Computed values

DFT-LDA run on hexagonal WNbO4 in P-6m2, No. 187, Sb dopant on a Nb site (SbNb), 1 of 4 replaced finished: density of states within about 0.4 eV of the Fermi energy = 0.266 states/eV per atom
GGA-PBEsol run on InAl2Sb3 in Imm2, (100) surface, 4.4 Å film finished: IP = 5.04 eV
GGA-PBEsol run on orthorhombic ordered Cd0.5Zn0.5F2 in Cmmm, No. 65 finished: lattice parameter along the a axis = 6.954 Å, b = 7.005 Å, lattice parameter c = 3.301 Å, mass density = 5.242 g/cm3, mean nearest-neighbor separation = 2.062 Å, smallest interatomic separation = 1.993 Å
r2SCAN meta-GGA run on Si3N4 in I41/amd finished: calculated largest energy gap near the Fermi level = 4.024 eV, calculated E_LUMO − E_HOMO = 4.024 eV; vs experiment: Si3N4 (amorphous): band gap 5.0 eV (298 K)
GGA-PBE run on rhombohedral TaCu (10-10) in R-3m, No. 166, 6.4 Å thick layer (remark: doubtful: it includes the strain energy of another functional's geometry) finished: surface formation energy = 1.67 J m-2
rVV10 run on MnNiCl2Br2 in C2/m (remark: without LO-TO splitting) finished: highest-frequency Γ mode without LO–TO splitting = 235 cm^-1
GGA-PBEsol run on rhombohedral In3Al2AsSb4 (11-20) in R3m, No. 160, 8.9 Å thick layer finished: mean nearest-neighbor separation = 2.669 Å, extent of the slab's atomic coordinates along the surface normal = 7.682 Å, smallest interatomic separation = 2.469 Å
DFT-LDA run on rhombohedral CsCd4As3 in R-3m, No. 166, neutral Cd-site vacancy (VCd) (4-fold site), 32-atom supercell finished: density of states within about 0.4 eV of the Fermi energy = 0.332 states/eV per atom
vdW-DF-cx run on BaH2 in Pnma (remark: doubtful: it includes the strain energy of another functional's geometry) finished: E_form = -0.72 eV per atom; vs experiment: formation enthalpy -171.5 kJ/mol, or -0.5925 eV/atom (orthorhombic, 298 K)
RPBE run on orthorhombic CdCoF4 (010) in Cmmm, No. 65, 13.9 Å thick layer finished: maximum atom-resolved spin moment = 2.722 μ_B
GGA-PBEsol run on trigonal ScGe2SbTe5 in P3m1, No. 156, neutral Te-site vacancy (VTe) (next to 3 Sb), 36-site supercell, all Δμ = 0 relative to the elemental phases (remark: doubtful: it includes the strain energy of another functional's geometry) finished: formation energy = 1.62 eV
GGA-PBE run on hexagonal tantalum disilicide (0001), 4.4 Å thick layer finished: density of states within about 0.2 eV of the Fermi energy = 0.598 states/eV per atom